Pt2Rh3Ir2 (C2/m) by r2SCAN -> electronic density of states near the Fermi level (within about 0.2 eV) 1.296 states/eV per atom
Rb2TeCl4Br2 (I4/mmm) by r2SCAN -> enthalpy of formation -1.42 eV per atom